DFT results

compound  space group  system  functional  DOS within ~0.2 eV of E_F [states/eV per atom]
PdHg7  Pmm2  on the lattice of PdAg7  PBEsol  0.261